First-principles data

In$_{4}$GeS$_{3}$ (Pmmn); r2SCAN+rVV10; formation energy: -0.45 eV per atom
LaOH (F-43m); HSE06 hybrid DFT; formation energy: -2.31 eV per atom
SrCeI$_{4}$ (C2/c); GGA-PBEsol; density of states within about 0.4 eV of the Fermi level: 1.224 states/eV per atom; spin polarisation near the Fermi level: 83.77 %; largest spin moment on one atom: 1.210 μB
LaPdSn (Pnma), (001) surface, 15.8 Å film; r2SCAN meta-GGA; work function: 3.00 eV
TlAuI$_{6}$ (C2/m); vdW-DF2; mean electron effective mass: 0.30 electron masses
Y$_{2}$Cu$_{2}$GeSn (P3m1), neutral vacancy on the Y sublattice (site 1 of 2), 24-atom supercell; DFT-LDA; density of states within about 0.4 eV of the Fermi level: 0.395 states/eV per atom
RbGaBiH (P3m1), neutral Ga vacancy, 36-atom cell; HSE06 hybrid DFT; calculated gap between filled and empty levels: 0.000 eV
Ni$_{3}$AuO (Pm$\bar{3}$m), N atom occupying an O lattice site, substitution level 1/7; HSE06 hybrid DFT; substitution energy: 0.94 eV
PtAgCu$_{2}$ (I4/mmm); GGA-PBEsol; density of states within about 0.4 eV of the Fermi level: 0.314 states/eV per atom
(11$\bar{2}$0) Al$_{2}$WO$_{6}$ surface (P$\bar{3}$1m), 4.8 Å thick film; GGA-PBEsol; electron affinity: 4.52 eV
La$_{4}$SbSe$_{3}$ (Pmmm); TM; density of states within about 0.4 eV of the Fermi level: 0.575 states/eV per atom
(101) Ti$_{5}$Co$_{4}$Al surface (P4/mmm), 8.5 Å thick film; GGA-PBEsol; surface energy: 2.49 J/m²
TiPt2Zn2 (C2/m), (110) surface, 9.8 Å film; r2SCAN meta-GGA; work function: 4.90 eV
D03 Fe$_{3}$Si, Os atom occupying a Fe lattice site (next to 4 Fe and 4 Si), substitution level 1/24; GGA-PBEsol; substitution energy: 0.67 eV
Sn4As3Se (Cmmm); optB88-vdW; density of states within about 0.4 eV of the Fermi level: 0.452 states/eV per atom
Ag$_{6}$SnSO$_{8}$ (I4$_{1}$/amd); GGA-PBEsol; volume: 14.1 Å³ per atom
SrMn$_{2}$C$_{2}$ (I4/mmm); SevenNet-l3i5 (machine-learned potential); shear modulus (Hill average): 47.11 GPa; Young's modulus (Hill average): 123.3 GPa; elastic constant C11: 185.4 GPa; elastic constant C12: 79.68 GPa; elastic constant C13: 57.11 GPa; elastic constant C33: 206.9 GPa
La$_{2}$OS$_{2}$, (010) film, ca. 8 Å thick, in the ordered crystal's own setting, outermost S sites occupied by Te; DFT-LDA; ionization potential: 4.45 eV
Sc$_{2}$ZrPd$_{3}$ (P4/mmm); GGA-PBEsol; density of states within about 0.4 eV of the Fermi level: 0.840 states/eV per atom
(010) SnSiGe$_{2}$ surface (Pmc2$_{1}$), 7.1-Å-thick slab passivated with hydrogen; LAK; calculated band gap: 1.03 eV
Ge$_{3}$Sn$_{2}$SiN$_{8}$ (Pm), Sb atom occupying a Sn lattice site (site 1 of 2), substitution level 1/4; GGA-PBEsol (remark: doubtful: the moment doesn't fit the electron count, so bands are partly filled on this k-mesh); calculated widest gap near the Fermi level: 0.505 eV; calculated gap between filled and empty levels: 0.000 eV
CsAgRuBrCl$_{5}$ (P1); HSE06 hybrid DFT (remark: doubtful: the cells may be in different spin or electronic states, so their differences needn't come from the stated change); largest spin moment on one atom: 1.565 μB
NbRh$_{5}$Si (P4/mmm); GGA-PBEsol; density of states within about 0.4 eV of the Fermi level: 0.727 states/eV per atom
WPt$_{6}$Ag (P4/mmm), neutral vacancy on the Pt sublattice (next to 8 Pt and 4 W), 32-atom cell, chemical potentials of the pure elements; r2SCAN meta-GGA; formation energy: 1.24 eV